Computed values

PET-OMAD-S (machine-learned potential) gives Sn3Ge5C2 (space group Imm2, orthorhombic) a volume of 20.9 Å³/atom.
TASK gives a neutral Na-on-Sn antisite (Na_Sn) (6-fold site) in KNaSn2Cl6 (space group R3, rhombohedral) (supercell of 30 atoms) a computed widest gap near the Fermi level of 3.038 eV and a computed gap between filled and empty levels of 0.656 eV.
r2SCAN+D4 predicts that a sheet of CuAsF5 (space group C2/c) (1 layer) (remark: not the ground state) has an ionization energy of 8.36 eV.
HSE06 predicts that V2Mn3CoSi2 (space group R3m) (remark: doubtful) has a computed smallest direct gap of 1.029 eV.
SevenNet-l3i5 (machine-learned potential) predicts that As substituting for S (site 1 of 5) in ZrSn3S5Te3 (space group P3m1) (1 in 15) (remark: doubtful: it includes the strain energy of another functional's geometry) has a substitution energy of 0.90 eV.
PBEsol predicts that a neutral O self-interstitial (O_i) in La6ZrO12 (space group R-3, rhombohedral) (pure-element reservoirs, 38-atom supercell) has a formation energy of 0.08 eV.
PBEsol predicts that Ge substituting for B (site 2 of 2) in Al2B3N5 (space group Imm2) (1 in 15) has a substitution energy of 4.11 eV.
r2SCAN predicts that the Ti5Co (10-10) surface (space group P63/mmc, hexagonal) (d_slab = 14.1 Å) has a work function of 3.80 eV.
HSE06 predicts that a neutral Tl vacancy in K2TlInO4 (space group P2/m) (32-atom cell, from the pure elements) (remark: doubtful: it includes the strain energy of another functional's geometry) has a formation energy of 7.04 eV.
PBEsol gives La substituting for Pu in PuBi (space group Fm-3m) (1 in 16) a substitution energy of -1.12 eV.
HISS gives a slab cut parallel to the (010) plane of Cd2HgTe3 (roughly 14 Å in thickness, a {110} face of the cubic parent, outermost tellurium substituted with sulfur) a computed smallest direct gap of 1.611 eV.
PBEsol predicts that N substituting for S (site 2 of 3) in Pb6S5Se (space group P-3m1) (1 in 15) has a substitution energy of 3.47 eV.
r2SCAN predicts that a F-for-O substitution (F_O) in HfZr3O (space group R-3m, rhombohedral) (site fraction 1/7) has a substitution energy of 1.98 eV.
PBEsol gives the TiCo2NiSi2 (100) surface (space group Pmn21, orthorhombic) (d_slab = 3.6 Å) (remark: doubtful: the gap is so narrow that the bands may be crossed or inverted) a computed smallest direct gap of 0.158 eV.
PBEsol predicts that a Mg-for-Cu substitution (Mg_Cu) in Na5CuO2S (space group P4/mmm, tetragonal) (site fraction 1/4) has a substitution energy of -0.58 eV.
PBEsol predicts that the Zr3PtN (110) surface (space group Cmcm, orthorhombic) (d_slab = 9.6 Å) has a surface energy of 2.18 J/m2.
PBEsol+DMFT predicts that the ScCoP (010) surface (space group Pnma, orthorhombic) (d_slab = 5.6 Å) has a computed band gap of 0.00 eV.
BEEF-vdW gives MoNiAl10 (space group R-3, rhombohedral) a density of states within about 0.4 eV of the Fermi level of 0.496 states/eV per atom.
r2SCAN+SOC gives the LaRhPdP2 (100) surface (space group P4/nmm, tetragonal) (d_slab = 8.4 Å) a surface energy of 1.23 J/m2.
r2SCAN+rVV10 predicts that the Ta2SnO6 (110) surface (space group C2/m, monoclinic) (d_slab = 7.1 Å) (remark: doubtful: the cells may differ in a second way, such as a distortion that only some of them made, so their differences needn't come from the stated change) has a computed smallest direct gap of 3.147 eV.
vdW-DF3-opt2 predicts that the La4AgAl (110) surface (space group P4/mmm, tetragonal) (d_slab = 10.9 Å) has a work function of 3.37 eV.
PET-OMAD-S (machine-learned potential) predicts that a Cd-for-Li substitution (Cd_Li) in Li2CuAs (space group P-3m1, trigonal) (site fraction 1/36) has a substitution energy of 1.37 eV.
HSE06 gives Zr substituting for Hf (8-fold site) in Hf5Sn3 (space group P63/mcm) (1 in 20) a density of states within about 0.4 eV of the Fermi level of 0.431 states/eV per atom.
PET-MAD-S 1.6 (machine-learned potential) predicts that the Ag2Al (010) surface (space group Cm, monoclinic) (d_slab = 4.4 Å) has a surface energy of 1.17 J/m2.